{"compound": "K3UI2Br6", "space_group": "C2/m", "method": "r²SCAN+U", "site-projected magnetic moment of U [μB]": 1.34, "site-projected magnetic moment of I [μB]": -0.04}
{"compound": "TlCdMoF6", "space_group": "P-31c", "method": "r²SCAN+U", "site-projected magnetic moment of Mo [μB]": 1.77}